First-principles data

When MnGeS2 (C2/m) (-0.5% biaxial strain in the (001) plane) is calculated with DFT (PBE), the net magnetic moment μ is 0.00 Bohr magnetons per atom.
When Na2AgNiF6 (P21/c) is calculated with r2SCAN meta-GGA, the net magnetic moment μ is 0.21 Bohr magnetons per atom.
We ran revTPSS on a two-dimensional (2D) nanosheet of Bi2MnS4 (+1% biaxial strain in its plane) and found that its net magnetic moment μ is 0.71 Bohr magnetons per atom.
We ran TASK on BiMnNa (#129) (+1.5% biaxial strain in the (110) plane, other dimensions held) and found that its net magnetic moment μ is 0.00 Bohr magnetons per atom.